Computed values

formula, symmetry, case, theory, remark, result
B3CoHf, Cmcm, -, DFT (LDA), -, density of states within about 0.4 eV of the Fermi energy 0.260 states/eV per atom
Co4NNi4, Pmm2, superlattice with 2/2 periodicity, DFT (r2SCAN), -, magnetic moment per atom 1.02 μB/atom
Pt2Mg3Ag3, R-3m, 1 + 1 superlattice, PET-OMat-S (machine-learned potential), -, E_f -0.36 eV per atom
AlFe4GaTi2, Pmma, superlattice with 2/2 periodicity, DFT (PBEsol), -, E_f -0.41 eV per atom
AgCuGaSc, F-43m, -, DFT (r2SCAN), -, calculated density 7.396 g/cm3; nearest-neighbor distance averaged over all atoms 2.753 angstrom; length of lattice vector a 6.357 angstrom; average distance between Ga and its 8 nearest neighbours 2.753 angstrom
Ag2Au8NbTa, P4/mmm, superlattice with 1/1 periodicity, PET-MAD-S 1.6 (machine-learned potential), -, elastic modulus C44 40.54 GPa; Poisson's ratio from the Hill-averaged bulk and shear moduli 0.375; longitudinal wave velocity of the polycrystalline aggregate 3.272 km s⁻¹; transverse sound velocity vt of the polycrystalline aggregate 1.463 km s⁻¹; elastic Debye temperature θD 188.6 K
B2Mn4TaTi, Amm2, superlattice with 1/1 periodicity, DFT (PBEsol), -, cell volume per atom 10.5 A^3/atom
AgCsCuRbTe2, P-6m2, superlattice with 2/2 periodicity, hybrid DFT (HSE06), -, cell volume per atom 35.0 A^3/atom
TaTiNb4Mo6, Cmmm, 2 + 2 superlattice, PET-OMat-S (machine-learned potential), -, E_f -0.10 eV per atom
Ni3Ti2, Cmcm, -, DFT (PBEsol), -, density of states within about 0.4 eV of the Fermi energy 0.801 states/eV per atom
CaSi4U, Pmma, superlattice with 2/2 periodicity, PET-OMat-S (machine-learned potential), not the ground state, K0 83 GPa
HfIr2Ti2Zr, Pmma, superlattice with 2/2 periodicity, DFT (PBEsol), -, E_f -0.78 eV per atom